When Sr2ZrPbO6 (space group R3) is calculated with SevenNet-l3i5 (machine-learned potential), the bulk modulus B0 is 116 GPa.
We ran PBEsol on Ag2 Cu1 Se4 Sn1 (space group I-42m, tetragonal) and found that its bulk modulus B0 is 61 GPa.
When ordered Pt2Al0.5Ga0.5 (space group Pmc21, orthorhombic) is calculated with SevenNet-l3i5 (machine-learned potential), the bulk modulus B0 is 195 GPa.
When C1 Ge7 Si8 (space group Pm, monoclinic) is calculated with PET-MAD-S 1.6 (machine-learned potential), the bulk modulus B0 is 86 GPa.
When La5 Pb3 Zn1 (space group P63/mcm, hexagonal) is calculated with PBEsol, the bulk modulus B0 is 51 GPa.
We ran PBEsol on chalcopyrite BeSiP2 and found that its bulk modulus B0 is 98 GPa.
We ran MACE-MPA-0 (machine-learned potential) on Pd4 W1 (space group I4/m, tetragonal) and found that its bulk modulus B0 is 213 GPa.
When Al1 Ga1 P1 Sb1 (space group Pm, monoclinic) is calculated with r²SCAN, the bulk modulus B0 is 68 GPa.